wurtzite AlN co-doped with B (4.17% of cation sites) and La (4.17% of cation sites), unstressed, disorder represented by a single Al44B2La2N48 quasirandom cell by r2SCAN meta-GGA -> ε_11^S (static, ⊥ c) 9.10, κ_33 (static, fixed strain) 10.63
w-GaN:La with La at 8.33% of cation sites, film orientation (0001), +3% biaxial strain, Ga44La4N48 simulation cell, one quasi-random structure by DFT (PBEsol) (remark: not checked against measurements) -> ε_11^S (static, ⊥ c) 12.96, κ_33 (static, fixed strain) 13.74
wurtzite AlN with Sr on 25% of the cation sites and Hf on 25% of the cation sites, stress-free, one quasi-random Al24Sr12Hf12N48 cell by HSE06 hybrid DFT -> ε_11^S (static, ⊥ c) 11.82, κ_33 (static, fixed strain) 14.99
wurtzite AlN with Mg on 8.33% of the cation sites and Hf on 8.33% of the cation sites, stress-free, one quasi-random Al40Mg4Hf4N48 cell by DFT-LDA -> ε_11^S (static, ⊥ c) 8.66, κ_33 (static, fixed strain) 11.28
w-AlN:Y with Y at 8.33% of cation sites, film orientation (0001), +1% biaxial strain, Al44Y4N48 simulation cell, one quasi-random structure by DFT-LDA (remark: not checked against measurements) -> ε_11^S (static, ⊥ c) 8.93, κ_33 (static, fixed strain) 10.99
w-GaN:Gd with Gd at 33.3% of cation sites, film orientation (0001), -2% biaxial strain, Ga32Gd16N48 simulation cell, one quasi-random structure by r2SCAN meta-GGA (remark: not checked against measurements) -> ε_11^S (static, ⊥ c) 11.93, κ_33 (static, fixed strain) 13.94
wurtzite AlN co-doped with Mg (12.5% of cation sites) and Si (12.5% of cation sites), unstressed, disorder represented by a single Al36Mg6Si6N48 quasirandom cell by r2SCAN meta-GGA -> ε_11^S (static, ⊥ c) 8.08, κ_33 (static, fixed strain) 9.40
w-ZnO:Cd with Cd at 41.7% of cation sites, unstressed, disorder represented by a single Zn28Cd20O48 quasirandom cell by r2SCAN+rVV10 (remark: not checked against measurements; the gap is narrow, which makes responses unsure) -> ε_11^S (static, ⊥ c) 10.47, κ_33 (static, fixed strain) 11.21